{"compound": "Nb2RhGa3", "space_group": "P63/mmc", "method": "r²SCAN", "average interband contribution to Im(ε) in the 800–2500 nm range": 40}
{"compound": "1T'-TaTe₂", "space_group": "C2/m", "method": "r2SCAN+rVV10", "average interband contribution to Im(ε) in the 800–2500 nm range": 18}
{"compound": "KPu2F6", "space_group": "I4/mmm", "method": "r2SCAN+U", "average interband contribution to Im(ε) in the 800–2500 nm range": 0.21}
{"compound": "Pd8In2Al", "space_group": "Immm", "method": "r²SCAN", "average interband contribution to Im(ε) in the 800–2500 nm range": 38}